{"formula": "AlN (aluminium nitride)", "case": "gallium substituting for aluminum paired with an aluminum vacancy, charge 0, spin 3/2, about Cs symmetry, nucleus: Al with 4 N at 1.86 to 1.89 Å, 1.86 Å from the atom with the most spin, mean of 2 alike, the higher in isotropic coupling's size of 2 such", "xc": "PBEsol on HSE06 geometries", "aluminum-27 nuclear quadrupole coupling eQV_zz/h [MHz]": -2.98, "local spin population from Voronoi analysis [electrons]": 0.002}